Simulation summary

## RbTl3Np2Se6 [C2/m, monoclinic]
DFT-HSE06 results
theoretical E_gap: 1.0 eV

## Pd8P2Te [C2/m, monoclinic]
DFT-HSE06 results
theoretical E_gap: 0.0 eV